* Fe2NaO5Pr in No. 19: r2SCAN (remark: 4f moments left out) net magnetization 0.00 μ_B/atom
* VWO5 in P4/nmm: PBE net magnetization 0.00 μ_B/atom
* MgBe2As2 in P-3m1: PBE net magnetization 0.00 μ_B/atom
* copper manganite (CuMn2O4) in No. 91: r2SCAN net magnetization 0.14 μ_B/atom
* Ba2Bi4Cd3 in No. 64: r2SCAN net magnetization 0.00 μ_B/atom
* Al5C3N in No. 194: PBE net magnetization 0.00 μ_B/atom
* Cl5K2Mn in No. 107: r2SCAN+U net magnetization 0.50 μ_B/atom
* Se4TlY in No. 125: r2SCAN net magnetization 0.00 μ_B/atom
* magnesium metavanadate (MgV2O6) in No. 15: PBEsol net magnetization 0.00 μ_B/atom
* AlGaMnTe4 in No. 82: r2SCAN net magnetization 0.00 μ_B/atom
* Fe7Zn in No. 229: r2SCAN net magnetization 2.24 μ_B/atom
* RhSc2Si2 in No. 15: r2SCAN net magnetization 0.00 μ_B/atom
* La2MgMnO6 in No. 148: r2SCAN+U net magnetization 0.00 μ_B/atom
* Li3RhH4 in Cmcm: r2SCAN net magnetization 0.00 μ_B/atom
* As2FeK in No. 11: PBE net magnetization 0.00 μ_B/atom
* AuLuTe2 in No. 164: r2SCAN+rVV10 net magnetization 0.00 μ_B/atom